DFT results

| formula | case | theory | remark | result |
|---|---|---|---|---|
| Si<sub>42.86</sub>N<sub>57.14</sub> glass (at.%) | point defect Ni<sub>Si</sub>, site-averaged | HSE06 | this method missed its lab check in oxides; a learned potential made the glass; only 1 of 6 sites gave a value | vertical (Franck–Condon) 0 → +1 transition level above the VBM -0.15 eV; vertical charge transition level below the CBM, charge 0 to +1 4.26 eV; vertical (Franck–Condon) -1 → 0 transition level above the VBM -0.02 eV; vertical charge transition level below the CBM, charge -1 to 0 4.21 eV |
| Ge<sub>33.33</sub>O<sub>66.67</sub> glass | point defect C<sub>O</sub>, site-averaged | HSE06 | this method missed its lab check; a learned potential made the glass; only 1 of 6 sites gave a value | vertical (Franck–Condon) 0 → -1 transition level above the VBM 4.93 eV; vertical charge transition level below the CBM, charge 0 to -1 0.23 eV |
| Hf<sub>16.67</sub>Si<sub>16.67</sub>O<sub>66.67</sub> glass | point defect Au<sub>i</sub>, site-averaged | HSE06 | this method missed its lab check; a learned potential made the glass | vertical (Franck–Condon) 0 → +1 transition level above the VBM 1.37 eV; vertical charge transition level below the CBM, charge 0 to +1 4.57 eV; vertical (Franck–Condon) 0 → -1 transition level above the VBM 4.36 eV; vertical charge transition level below the CBM, charge 0 to -1 1.58 eV; vertical (Franck–Condon) -1 → 0 transition level above the VBM 1.67 eV; vertical charge transition level below the CBM, charge -1 to 0 4.27 eV |
| Si<sub>40</sub>N<sub>40</sub>O<sub>20</sub> glass | point defect F<sub>N</sub>, site-averaged | HSE06 | this method missed its lab check in oxides; a learned potential made the glass; only 1 of 6 sites gave a value | vertical (Franck–Condon) +2 → +1 transition level above the VBM 3.04 eV; vertical charge transition level below the CBM, charge +2 to +1 1.19 eV |
| Si<sub>33.33</sub>O<sub>66.67</sub> glass | point defect Cu<sub>Si</sub>, site-averaged | HSE06 | this method missed its lab check; a learned potential made the glass; HSE06 spreads holes too much in silica | vertical (Franck–Condon) -2 → -1 transition level above the VBM 3.64 eV; vertical charge transition level below the CBM, charge -2 to -1 3.85 eV |
| La<sub>20</sub>Al<sub>20</sub>O<sub>60</sub> glass | point defect Au<sub>i</sub>, site-averaged | HSE06 | this method missed its lab check; a learned potential made the glass | vertical (Franck–Condon) 0 → -1 transition level above the VBM 4.13 eV; vertical charge transition level below the CBM, charge 0 to -1 1.14 eV; vertical (Franck–Condon) -1 → 0 transition level above the VBM 1.32 eV; vertical charge transition level below the CBM, charge -1 to 0 3.95 eV |
| Ti<sub>33.33</sub>O<sub>66.67</sub> glass | point defect Pt<sub>i</sub>, site-averaged | HSE06 | this method missed its lab check; a learned potential made the glass; often inside a band | vertical (Franck–Condon) +3 → +4 transition level above the VBM 0.07 eV; vertical charge transition level below the CBM, charge +3 to +4 4.17 eV |